Computed values

Calculations on the Ti_Hf defect in m-HfO2 (net spin moment: 1 μB for charge -1, 2 μB for charge -2) with HSE06 hybrid DFT (remark: such values missed their lab check) yield a relaxation energy in charge state -1, from the equilibrium geometry of charge state -2 of 0.93 eV, a mean number of phonons emitted (Huang–Rhys factor) on relaxing in charge state -1 from the charge -2 geometry of 16, a ħΩ (charge -1, -1/-2 configuration coordinate) of 52 meV, a relaxation energy in charge state -2, from the equilibrium geometry of charge state -1 of 0.83 eV, a mean number of phonons emitted (Huang–Rhys factor) on relaxing in charge state -2 from the charge -1 geometry of 15 and a ħΩ (charge -2, -1/-2 configuration coordinate) of 48 meV.